DFT results

CsFeI2Br (C2/m, No. 12) | SevenNet-l3i5 (machine-learned potential) (remark: doubtful: it relaxed to a cell whose proportions differ from the given one's by over 8%) | cell volume per atom: 46.7 A^3/atom